Simulation summary

[MACE-MPA-0 (machine-learned potential)] NbMo4Pt2Rh (P-4m2, no. 115): formation energy per atom = -0.2 eV per atom